At the dielectric-dependent PBE0 level, amorphous Y0.6B0.4O1.5 on 4H-SiC (remark: a learned potential made the glass) shows a calculated band gap of the dielectric of 6.819 eV. At the dielectric-dependent PBE0 level, amorphous Al0.7Ti0.3O1.65 on monolayer WSe2 (remark: a learned potential made the glass; this method failed its lab check) shows a calculated band gap of the dielectric of 6.059 eV. At the dielectric-dependent PBE0 level, an amorphous Sc2O3/SiGe gate stack (remark: a learned potential made the glass; this method failed its lab check) shows a calculated band gap of the dielectric of 5.777 eV. At the dielectric-dependent PBE0 level, an amorphous Hf0.6La0.4O1.54N0.17/4H-SiC gate stack (remark: a learned potential made the glass) shows a calculated band gap of the dielectric of 4.841 eV. At the dielectric-dependent PBE0 level, an amorphous Lu0.7Sn0.3O1.65/GaN gate stack (remark: a learned potential made the glass) shows a calculated band gap of the dielectric of 4.544 eV. According to dielectric-dependent PBE0, an amorphous Ti0.7Hf0.3O1.71N0.19/InGaP2 gate stack (remark: a learned potential made the glass; this method failed its lab check) has a calculated band gap of the dielectric of 4.244 eV. At the dielectric-dependent PBE0 level, an amorphous La0.5Y0.5O1.09N0.27/4H-SiC gate stack (remark: a learned potential made the glass) shows a calculated band gap of the dielectric of 3.561 eV. At the dielectric-dependent PBE0 level, an amorphous Mg0.6Hf0.4O1.4/Si3Ge gate stack (remark: a learned potential made the glass; this method failed its lab check) shows a calculated band gap of the dielectric of 6.215 eV. According to dielectric-dependent PBE0, an amorphous Al0.5Zr0.5O1.5N0.17/4H-SiC gate stack (remark: a learned potential made the glass) has a calculated band gap of the dielectric of 5.364 eV. According to dielectric-dependent PBE0, amorphous Tm0.9Mg0.1O1.45 on 4H-SiC (remark: a learned potential made the glass; 4f levels left out) has a calculated band gap of the dielectric of 5.756 eV. At the dielectric-dependent PBE0 level, an amorphous Sm0.6Ta0.4O1.9/InP gate stack (remark: a learned potential made the glass; this method failed its lab check; 4f levels left out) shows a calculated band gap of the dielectric of 5.830 eV. At the dielectric-dependent PBE0 level, an amorphous HfO1.71N0.19/monolayer WSe2 gate stack (remark: a learned potential made the glass; this method failed its lab check) shows a calculated band gap of the dielectric of 5.295 eV. According to dielectric-dependent PBE0, amorphous Hf0.9Mg0.1O1.9 on SiGe3 (remark: a learned potential made the glass; this method failed its lab check) has a calculated band gap of the dielectric of 5.992 eV. According to dielectric-dependent PBE0, amorphous Sr0.9Mg0.1O1 on GaN (remark: a learned potential made the glass) has a calculated band gap of the dielectric of 4.313 eV. According to dielectric-dependent PBE0, an amorphous Sc0.9Si0.1O1.55/3C-SiC gate stack (remark: a learned potential made the glass; this method failed its lab check) has a calculated band gap of the dielectric of 6.165 eV. At the dielectric-dependent PBE0 level, amorphous Zr0.6Hf0.4O2 on Ge (remark: a learned potential made the glass; this method failed its lab check) shows a calculated band gap of the dielectric of 5.633 eV. According to dielectric-dependent PBE0, amorphous Hf0.9Mg0.1O1.9 on InSb (remark: a learned potential made the glass; this method failed its lab check) has a calculated band gap of the dielectric of 5.992 eV. According to dielectric-dependent PBE0, an amorphous Sr0.8La0.2O0.8N0.2/monolayer MoS2 gate stack (remark: a learned potential made the glass; this method failed its lab check) has a calculated band gap of the dielectric of 2.095 eV. At the dielectric-dependent PBE0 level, an amorphous P2Si2O9/Si gate stack (remark: a learned potential made the glass; this method failed its lab check) shows a calculated band gap of the dielectric of 9.201 eV. At the dielectric-dependent PBE0 level, amorphous AlTaO4 on Si3Ge (remark: a learned potential made the glass; this method failed its lab check) shows a calculated band gap of the dielectric of 6.361 eV. According to dielectric-dependent PBE0, amorphous Y0.6Hf0.4O1.7 on GaN (remark: a learned potential made the glass) has a calculated band gap of the dielectric of 5.995 eV. According to dielectric-dependent PBE0, amorphous SiZrO4 on monolayer MoTe2 (remark: a learned potential made the glass; this method failed its lab check) has a calculated band gap of the dielectric of 7.308 eV. According to dielectric-dependent PBE0, an amorphous Zn0.6Ti0.4O1.02N0.25/4H-SiC gate stack (remark: a learned potential made the glass) has a calculated band gap of the dielectric of 3.986 eV. At the dielectric-dependent PBE0 level, an amorphous La0.8Sr0.2O1.4/GaN gate stack (remark: a learned potential made the glass) shows a calculated band gap of the dielectric of 4.931 eV. At the dielectric-dependent PBE0 level, an amorphous B0.7Ge0.3O1.65/GaN gate stack (remark: a learned potential made the glass) shows a calculated band gap of the dielectric of 8.884 eV. According to dielectric-dependent PBE0, an amorphous La0.8Al0.2O1.5/InGaAs2 gate stack (remark: a learned potential made the glass; this method failed its lab check) has a calculated band gap of the dielectric of 5.487 eV. According to dielectric-dependent PBE0, an amorphous Y0.9Ga0.1O1.5/Si gate stack (remark: a learned potential made the glass; this method failed its lab check) has a calculated band gap of the dielectric of 5.676 eV. At the dielectric-dependent PBE0 level, an amorphous B0.6Hf0.4O1.03N0.44/4H-SiC gate stack (remark: a learned potential made the glass) shows a calculated band gap of the dielectric of 5.684 eV. At the dielectric-dependent PBE0 level, an amorphous Si0.8Nb0.2O2.1/GaN gate stack (remark: a learned potential made the glass) shows a calculated band gap of the dielectric of 7.522 eV. According to dielectric-dependent PBE0, amorphous Nb0.8Mg0.2O1.6N0.4 on GaN (remark: a learned potential made the glass) has a calculated band gap of the dielectric of 4.015 eV. According to dielectric-dependent PBE0, an amorphous Ga0.6Al0.4O1.5/GaN gate stack (remark: a learned potential made the glass) has a calculated band gap of the dielectric of 5.383 eV. At the dielectric-dependent PBE0 level, an amorphous BYO3/GaN gate stack (remark: a learned potential made the glass) shows a calculated band gap of the dielectric of 7.197 eV.